{"formula": "orthorhombic CuCoPtNi", "sg": "Pmmm", "case": "ε_biax = -0.75% in the (100) plane", "xc": "GGA-PBE", "remark": "doubtful: it includes the strain energy of another functional's geometry", "elastic strain energy [meV/atom]": 9.481}
{"formula": "BaSrTi2O6", "sg": "P4mm", "case": "-1.5% biaxial strain in the (001) plane", "xc": "GGA-PBEsol", "elastic strain energy [meV/atom]": 5.933, "mean in-plane normal stress in the tension-positive convention [GPa]": -5.033}
{"formula": "monoclinic ZrTi3Si4", "sg": "Pm", "case": "ε_biax = -2% in the (001) plane", "xc": "PET-OMat-S (machine-learned potential)", "elastic strain energy [meV/atom]": 10.50, "mean in-plane normal stress in the tension-positive convention [GPa]": -5.453}
{"formula": "monoclinic Na2InCrO4", "sg": "C2/m", "case": "ε_biax = +0.75% in the (001) plane", "xc": "MACE-MPA-0 (machine-learned potential)", "elastic strain energy [meV/atom]": 0.867, "mean in-plane normal stress in the tension-positive convention [GPa]": 1.530}
{"formula": "orthorhombic BaSrZr2O6", "sg": "Amm2", "case": "+2.4% biaxial strain in (100), no Poisson relaxation", "xc": "MACE-MPA-0 (machine-learned potential)", "elastic strain energy [meV/atom]": 16.77, "mean in-plane normal stress in the tension-positive convention [GPa]": 6.696}
{"formula": "Hf2TiS3Se3", "case": "two-dimensional crystal, in-plane strain: +2%, biaxial", "xc": "PET-OMat-S+D3(BJ) (machine-learned potential)", "elastic strain energy [meV/atom]": 7.709, "mean in-plane stress (σxx + σyy)/2 (negative in compression) [N/m]": 1.608}
{"formula": "orthorhombic TiNiAl4", "sg": "Amm2", "case": "shear strain of +1.5% between the [100] and [001] directions", "xc": "PET-OMat-S (machine-learned potential)", "elastic strain energy [meV/atom]": 0.936, "shearing stress (τ) [GPa]": 1.330}
{"formula": "tetragonal MgZnO2", "sg": "I-42d", "case": "ε_biax = -0.5% in the (100) plane", "xc": "PBE+D3", "elastic strain energy [meV/atom]": 0.124, "mean in-plane normal stress in the tension-positive convention [GPa]": -0.387}
{"formula": "rhombohedral Cd2GeSiO6", "sg": "R3", "case": "+2.4% strain applied along the [0001] axis", "xc": "r2SCAN+rVV10", "elastic strain energy [meV/atom]": 4.246, "uniaxial stress σ (positive in tension) [GPa]": 5.281}
{"formula": "orthorhombic BaPbTi2O6", "sg": "Imm2", "case": "-1.5% biaxial strain in (001), no Poisson relaxation", "xc": "r²SCAN", "elastic strain energy [meV/atom]": 6.829, "mean in-plane normal stress in the tension-positive convention [GPa]": -5.927}
{"formula": "ZrTi3N4", "sg": "Pm-3m", "case": "+2% uniaxial strain along [001], other dimensions held", "xc": "GFN1-xTB (tight binding)", "elastic strain energy [meV/atom]": 5.119, "uniaxial stress σ (positive in tension) [GPa]": 7.395}
{"formula": "orthorhombic tridymite (SiO2)", "sg": "C2221", "case": "+4.5% uniaxial strain along [010], other dimensions held", "xc": "Tersoff (force field)", "elastic strain energy [meV/atom]": 13.36, "uniaxial stress σ (positive in tension) [GPa]": 6.037}
{"formula": "high-temperature clinoenstatite (MgSiO3)", "sg": "C2/c", "case": "+1% uniaxial strain along [100]", "xc": "GGA-PBE", "elastic strain energy [meV/atom]": 0.398, "uniaxial stress σ (positive in tension) [GPa]": 1.299}
{"formula": "TaNbSb2O10", "sg": "Pm", "case": "+1.2% biaxial strain in the (001) plane", "xc": "GGA-PBEsol", "elastic strain energy [meV/atom]": 3.234, "mean in-plane normal stress in the tension-positive convention [GPa]": 3.590}
{"formula": "tetragonal PdHgPb4", "sg": "I422", "case": "ε = +2% along [001], all other strain components zero", "xc": "PET-OMat-S (machine-learned potential)", "elastic strain energy [meV/atom]": 3.053, "uniaxial stress σ (positive in tension) [GPa]": 1.742}
{"formula": "chalcopyrite zinc germanium diarsenide", "case": "+4.5% biaxial strain in (001), no Poisson relaxation", "xc": "GGA-PBEsol", "elastic strain energy [meV/atom]": 38.16, "mean in-plane normal stress in the tension-positive convention [GPa]": 5.623}
{"formula": "Sr2HfTiO6", "sg": "P4/mmm", "case": "+2.4% uniaxial strain along [001]", "xc": "MACE-MPA-0+D3(BJ) (machine-learned potential)", "elastic strain energy [meV/atom]": 6.565, "uniaxial stress σ (positive in tension) [GPa]": 6.533}
{"formula": "orthorhombic CoFe", "sg": "Pmm2", "case": "-3% biaxial strain in (001), no Poisson relaxation", "xc": "MACE-MPA-0 (machine-learned potential)", "elastic strain energy [meV/atom]": 34.09, "mean in-plane normal stress in the tension-positive convention [GPa]": -16.76}
{"formula": "tetragonal RuFe2Pd", "sg": "P4/mmm", "case": "-1.6% strain applied along the [100] axis", "xc": "MACE-MPA-0 (machine-learned potential)", "elastic strain energy [meV/atom]": 0.368, "uniaxial stress σ (positive in tension) [GPa]": -0.584}
{"formula": "PdPtSi2", "sg": "Pmn21", "case": "+1% biaxial strain in the (001) plane", "xc": "PET-OMAD-S (machine-learned potential)", "elastic strain energy [meV/atom]": 1.926, "mean in-plane normal stress in the tension-positive convention [GPa]": 2.210}
{"formula": "trigonal InGaSSe", "sg": "P3m1", "case": "ε_biax = -2.4% in the (0001) plane", "xc": "PBE+D3(BJ)", "elastic strain energy [meV/atom]": 9.388, "mean in-plane normal stress in the tension-positive convention [GPa]": -2.560}
{"formula": "rhombohedral CaHfAs2", "sg": "R-3m", "case": "+1% biaxial strain in (0001), no Poisson relaxation", "xc": "MACE-MPA-0 (machine-learned potential)", "elastic strain energy [meV/atom]": 2.383, "mean in-plane normal stress in the tension-positive convention [GPa]": 1.632}
{"formula": "rhombohedral MgGeN2 (magnesium germanium nitride)", "sg": "R-3m", "case": "ε_biax = +1% in the (0001) plane", "xc": "vdW-DF-C09", "elastic strain energy [meV/atom]": 3.207, "mean in-plane normal stress in the tension-positive convention [GPa]": 5.122}
{"formula": "GaP", "sg": "R-3m", "case": "-0.5% biaxial strain in the (11-20) plane", "xc": "GFN1-xTB (tight binding)", "elastic strain energy [meV/atom]": 0.469, "mean in-plane normal stress in the tension-positive convention [GPa]": -0.659}
{"formula": "monoclinic WVO4", "sg": "P2_1/c", "case": "+1.6% biaxial strain in (010), no Poisson relaxation", "xc": "PET-OMat-S (machine-learned potential)", "elastic strain energy [meV/atom]": 8.266, "mean in-plane normal stress in the tension-positive convention [GPa]": 6.971}
{"formula": "wurtzite SiGe", "sg": "P6_3mc", "case": "-1% strain applied along the [1-100] axis", "xc": "Tersoff (force field)", "elastic strain energy [meV/atom]": 0.970, "uniaxial stress σ (positive in tension) [GPa]": -1.462}
{"formula": "SnGe", "sg": "C2/m", "case": "+0.75% biaxial strain in the (001) plane", "xc": "r²SCAN", "remark": "doubtful: it includes the strain energy of another functional's geometry", "elastic strain energy [meV/atom]": -0.579}
{"formula": "monoclinic Mo2Pt4NiSi5", "sg": "Pm", "case": "+1% strain applied along the [001] axis", "xc": "PET-OMat-S (machine-learned potential)", "elastic strain energy [meV/atom]": 0.877, "uniaxial stress σ (positive in tension) [GPa]": 1.827}
{"formula": "cubic strontium difluoride", "case": "ε_biax = -1% in the (110) plane", "xc": "GGA-PBEsol", "elastic strain energy [meV/atom]": 1.590, "mean in-plane normal stress in the tension-positive convention [GPa]": -1.310}
{"formula": "cubic barium zirconium oxide", "case": "ε_biax = +3% in the (001) plane", "xc": "rigid-ion Morse (force field)", "elastic strain energy [meV/atom]": 30.98, "mean in-plane normal stress in the tension-positive convention [GPa]": 10.34}
{"formula": "CuAu-ordered Ga2AsSb", "case": "+1% strain applied along the [001] axis", "xc": "GGA-PBE", "elastic strain energy [meV/atom]": 0.522, "uniaxial stress σ (positive in tension) [GPa]": 0.639}
{"formula": "rhombohedral PbCdSeTe", "sg": "R3m", "case": "ε_biax = +2.4% in the (10-10) plane", "xc": "PET-OMat-S (machine-learned potential)", "elastic strain energy [meV/atom]": 2.340, "mean in-plane normal stress in the tension-positive convention [GPa]": -1.096}